{"formula": "aqueous complexation reaction [TiO(H2O)5]2+ + H3PO4 = [TiO(H3PO4)(H2O)4]2+ + H2O", "case": "ligand, in any protonation state: phosphate", "xc": "r2SCAN-D4/SMD//B3LYP-D4 with 12 explicit outer waters", "remark": "not checked against measurements, and ωB97M-V/SMD's mean absolute error on binding constants is 1.8 log units", "log10(K_eq) at T = 25 °C": -1.4}